Calculated properties

r²SCAN predicts that AuSiF6 (P-1) has a mean Bader charge on gold atoms of 1.32 e, a mean Bader charge on silicon atoms of 3.41 e and a mean Bader charge on fluorine atoms of -0.79 e. r²SCAN predicts that CaPt2AlSn (P4/nmm) has a mean Bader charge on calcium atoms of 1.44 e, a mean Bader charge on platinum atoms of -1.88 e, a mean Bader charge on aluminum atoms of 1.89 e and a mean Bader charge on tin atoms of 0.43 e. r2SCAN+rVV10 predicts that SrTeSe2 (Pm) has a mean Bader charge on strontium atoms of 1.53 e, a mean Bader charge on tellurium atoms of 0.21 e and a mean Bader charge on selenium atoms of -0.87 e. r²SCAN gives triclinic scandium niobium oxide (Sc11Nb3O24) (P1, no. 1) a mean Bader charge on scandium atoms of 2.12 e, a mean Bader charge on niobium atoms of 2.89 e and a mean Bader charge on oxygen atoms of -1.33 e. r²SCAN predicts that tetragonal Zr5Co2Bi intermetallic (I4/mcm, no. 140) has a mean Bader charge on zirconium atoms of 1.17 e, a mean Bader charge on cobalt atoms of -2.07 e and a mean Bader charge on bismuth atoms of -1.73 e. r2SCAN+U+rVV10 predicts that triclinic calcium cobalt manganese oxide (CaCo2Mn4O12) (P1, no. 1) has a mean Bader charge on calcium atoms of 1.65 e, a mean Bader charge on cobalt atoms of 1.49 e, a mean Bader charge on manganese atoms of 1.98 e and a mean Bader charge on oxygen atoms of -1.05 e. r2SCAN+U predicts that trigonal nickel gold gallium oxide (NiAu2GaO4) (P-3m1, no. 164) has a mean Bader charge on nickel atoms of 1.40 e, a mean Bader charge on gold atoms of 0.52 e, a mean Bader charge on gallium atoms of 1.99 e and a mean Bader charge on oxygen atoms of -1.11 e. r2SCAN+U+rVV10 gives triclinic rubidium cerium copper chloride (Rb2CeCuCl8) (P-1, no. 2) a mean Bader charge on rubidium atoms of 0.88 e, a mean Bader charge on cerium atoms of 2.22 e, a mean Bader charge on copper atoms of 1.01 e and a mean Bader charge on chlorine atoms of -0.62 e. r²SCAN gives NiIrPt (P4/nmm) a mean Bader charge on nickel atoms of 0.38 e, a mean Bader charge on iridium atoms of -0.15 e and a mean Bader charge on platinum atoms of -0.23 e. r²SCAN gives orthorhombic La3Cu3Au2 intermetallic (Cmcm, no. 63) a mean Bader charge on lanthanum atoms of 1.46 e, a mean Bader charge on copper atoms of -0.61 e and a mean Bader charge on gold atoms of -1.27 e. r²SCAN gives hexagonal Ti10Si3Sb3 (P-62m, no. 189) a mean Bader charge on titanium atoms of 1.06 e, a mean Bader charge on silicon atoms of -1.85 e and a mean Bader charge on antimony atoms of -1.69 e. r²SCAN gives tetragonal hafnium iron arsenide (HfFeAs) (P4/nmm, no. 129) a mean Bader charge on hafnium atoms of 1.36 e, a mean Bader charge on iron atoms of 0.21 e and a mean Bader charge on arsenic atoms of -1.57 e.